Computed values

Nb3Co4Ge4 (space group Immm)
functional: HSE
mean atomic volume: 13.6 Å^3/atom

PtPd2Cu9 (space group I4/mmm), I4/mmm order with 56% unlike pairs
functional: N12
DOS within ~0.4 eV of E_F: 0.329 states/eV per atom

A15 Zr3Au
functional: vdW-DF2
DOS within ~0.2 eV of E_F: 1.244 states/eV per atom

Ba3SrAu2O (space group Cmmm)
functional: GGA-PBEsol
remark: doubtful
energy relative to the Immm ordering: 44.79 meV atom⁻¹